Calculated properties

When Cd2SbBr [P3m1] is calculated with PET-OMat-S (machine-learned potential), the lowest Γ-point phonon frequency excluding acoustic modes (imaginary reported as negative) is 15.56 cm-1.
We ran PET-OMat-S (machine-learned potential) on IrNi2GeSi2 [Pm] and found that its lowest Γ-point phonon frequency excluding acoustic modes (imaginary reported as negative) is 81.46 cm-1.
We ran rigid-ion Morse (force field) on ZrGeSi2O8 [P2/m] and found that its lowest Γ-point phonon frequency excluding acoustic modes (imaginary reported as negative) is -154.5 cm-1.
We ran GGA-PBEsol on RuRhAl2 [P4/mmm] and found that its lowest Γ-point phonon frequency excluding acoustic modes (imaginary reported as negative) is 146.4 cm-1.
We ran rev-vdW-DF2 on 1T-PtSe2 [P-3m1] (under +1.5% shear between [1-100] and [0001]) and found that its lowest Γ-point phonon frequency excluding acoustic modes (imaginary reported as negative) is 164.1 cm-1.
We ran MACE-MPA-0 (machine-learned potential) on RuIr [P4/mmm] (biaxially strained by +2.25% in the (001) plane, cell otherwise fixed) and found that its lowest Γ-point phonon frequency excluding acoustic modes (imaginary reported as negative) is 99.53 cm-1.
We ran GGA-PBE on AlInPSb [Pmm2] and found that its lowest Γ-point phonon frequency excluding acoustic modes (imaginary reported as negative) is 66.34 cm-1.
When HfMoO5 [Pm] is calculated with PET-OMat-S+D3(BJ) (machine-learned potential), the lowest Γ-point phonon frequency excluding acoustic modes (imaginary reported as negative) is -205.7 cm-1.
We ran GGA-PBEsol on cubic WO3 (uniaxial strain ∥ [110]: -2%) (remark: doubtful) and found that its lowest Γ-point phonon frequency excluding acoustic modes (imaginary reported as negative) is -309.8 cm-1.
We ran MACE-MPA-0 (machine-learned potential) on EuZrO2Cl2 [P4mm] and found that its lowest Γ-point phonon frequency excluding acoustic modes (imaginary reported as negative) is -91.41 cm-1.
When Cr2In [I4/mmm] is calculated with GGA-PBEsol, the lowest Γ-point phonon frequency excluding acoustic modes (imaginary reported as negative) is 164.6 cm-1.
When a sheet of In2SeS (-1.2% biaxial strain in its plane) is calculated with GGA-PBE, the lowest Γ-point phonon frequency excluding acoustic modes (imaginary reported as negative) is 34.56 cm-1.
When NaCa2Nb3O10 [P4/mmm] is calculated with MACE-MPA-0 (machine-learned potential), the lowest Γ-point phonon frequency excluding acoustic modes (imaginary reported as negative) is -110.2 cm-1.
When Cu2O [Pn-3m] is calculated with PET-OMat-S (machine-learned potential), the lowest Γ-point phonon frequency excluding acoustic modes (imaginary reported as negative) is 43.23 cm-1.
We ran PET-OMat-S+D3(BJ) (machine-learned potential) on a sheet of ZrSnSe4 (+1.5% biaxial strain in its plane) and found that its lowest Γ-point phonon frequency excluding acoustic modes (imaginary reported as negative) is 19.79 cm-1.
We ran r2SCAN+D3(BJ) on Cs2SiF6 [Fm-3m] (+1% uniaxial strain along [111]) and found that its lowest Γ-point phonon frequency excluding acoustic modes (imaginary reported as negative) is 67.62 cm-1, its mean electronic dielectric constant ε_∞ is 1.985, its static refractive index n(0) averaged over directions is 1.409 and its birefringence n_∥ − n_⊥ relative to the optic axis is 0.000. Experiment gives unstrained Cs2SiF6 (cubic, Fm-3m) a refractive index of 1.391 (at 589 nm).
When CdZnSeTe [P3m1] (+2.4% uniaxial deformation along [11-20], cell otherwise fixed) is calculated with GGA-PBEsol, the lowest Γ-point phonon frequency excluding acoustic modes (imaginary reported as negative) is 35.05 cm-1.
We ran rigid-ion Morse (force field) on SnSiO4 [Ima2] and found that its lowest Γ-point phonon frequency excluding acoustic modes (imaginary reported as negative) is -89.64 cm-1.
We ran MACE-MPA-0 (machine-learned potential) on SnSi4Ge5 [Imm2] and found that its lowest Γ-point phonon frequency excluding acoustic modes (imaginary reported as negative) is 61.56 cm-1.
We ran GGA-PBE on MgCdSSe [P3m1] (biaxially strained by -2.4% in the (10-10) plane, cell otherwise fixed) and found that its lowest Γ-point phonon frequency excluding acoustic modes (imaginary reported as negative) is 50.71 cm-1, its mean electronic dielectric constant ε_∞ is 5.431 and its static refractive index n(0) averaged over directions is 2.330.
When MgZn3S2Se2 [P3m1] is calculated with r2SCAN meta-GGA, the lowest Γ-point phonon frequency excluding acoustic modes (imaginary reported as negative) is 45.84 cm-1.
When InGaSb2 [P3m1] (pressure: 2 GPa) is calculated with GGA-PBE, the lowest Γ-point phonon frequency excluding acoustic modes (imaginary reported as negative) is 28.17 cm-1.
When TaTiSi2 [Cmmm] is calculated with PET-OMAD-S (machine-learned potential), the lowest Γ-point phonon frequency excluding acoustic modes (imaginary reported as negative) is -56.32 cm-1.
We ran SevenNet-0+D3(BJ) (machine-learned potential) on Si2As2O [Cmc2_1] (remark: doubtful: it relaxed to a cell whose proportions differ from the given one's by over 8%) and found that its lowest Γ-point phonon frequency excluding acoustic modes (imaginary reported as negative) is 53.08 cm-1.
We ran PBE+D3(BJ) on Cd2AsI [P3m1] and found that its lowest Γ-point phonon frequency excluding acoustic modes (imaginary reported as negative) is 26.89 cm-1.
We ran GGA-PBEsol on BaAlSiH [P3m1] (+3% (10-10) biaxial strain) and found that its lowest Γ-point phonon frequency excluding acoustic modes (imaginary reported as negative) is 131.7 cm-1.
We ran GGA-PBEsol on Ru4GeSi3 [R3] and found that its lowest Γ-point phonon frequency excluding acoustic modes (imaginary reported as negative) is 147.8 cm-1.
We ran GFN1-xTB (tight binding) on In4As3P [P-43m] and found that its lowest Γ-point phonon frequency excluding acoustic modes (imaginary reported as negative) is 17.88 cm-1.
We ran r2SCAN meta-GGA on a sheet of Sc2Se2Te and found that its lowest Γ-point phonon frequency excluding acoustic modes (imaginary reported as negative) is 59.13 cm-1.
When α-Li2O (+2.4% (110) biaxial strain) is calculated with GGA-PBEsol, the lowest Γ-point phonon frequency excluding acoustic modes (imaginary reported as negative) is 391.8 cm-1.
We ran MACE-MPA-0 (machine-learned potential) on InAl5 [P2/m] and found that its lowest Γ-point phonon frequency excluding acoustic modes (imaginary reported as negative) is 60.14 cm-1.
When marcasite FeS2 [Pnnm] (+3% (001) biaxial strain) is calculated with GGA-PBE, the lowest Γ-point phonon frequency excluding acoustic modes (imaginary reported as negative) is 192.6 cm-1.